DFT results

Sc2TaPt9 [P4/mmm] was studied in DFT (r2SCAN), where its shortest Pt–Pt distance equals 2.77 angstrom, its NN Ta–Pt separation equals 2.77 angstrom and its NN Sc–Pt separation equals 2.78 angstrom.
Within r²SCAN+rVV10, triclinic C10H10CrO5S [#2] is found to have a NN H–C separation of 1.09 angstrom, a NN C–O separation of 1.15 angstrom, a shortest C–C distance of 1.49 angstrom, a NN C–S separation of 1.67 angstrom and a NN Cr–C separation of 1.87 angstrom.